Computed values

Formula; Symmetry; Theory; Mean atomic volume [Å3/atom]
Ru3Bi5; P21/m, #11; r2SCAN+rVV10; 26.2
Mn2Te2Se; P63/mmc, #194; HSE06+D3; 22.5
HfAlC; P3, #143; DFT (r2SCAN); 13.8
MgHfZn2; Cmcm, #63; DFT (r2SCAN); 17.9
Zn3PtO5; Pmn21; DFT (r2SCAN); 11.3
TiNb2O4; P-1, #2; r2SCAN+U; 12.2
CaMg4Te5; I4/mmm, #139; r2SCAN+rVV10; 27.3
Cr2VO5; P21/c; r2SCAN+U; 9.7
CrAgGe2; P21; DFT (r2SCAN); 17.0
CaPd2O2(SeO4); P-1, #2; DFT (r2SCAN); 13.9
Ni6CoMn8O23F; P1, #1; DFT (r2SCAN); 9.2
Bi2S5; C2, #5; r2SCAN+rVV10; 25.0